Computed values

WMoO6 in P4mm, F substituting for O (next to 1 Mo), 1 in 24 / GGA-PBEsol (remark: doubtful) / net magnetic moment of the simulation cell (spin only) 0.332 Bohr magnetons / largest local spin magnetic moment μ$_{spin}$ 0.048 Bohr magnetons